Simulation summary

According to r²SCAN+rVV10, AuAsSe (#29) (remark: without LO-TO splitting) has a highest phonon wavenumber at q = 0 (without LO–TO splitting) of 257 cm⁻¹. According to r²SCAN, Ba5P3O12Cl (#176) (remark: without LO-TO splitting) has a highest phonon wavenumber at q = 0 (without LO–TO splitting) of 1075 cm⁻¹.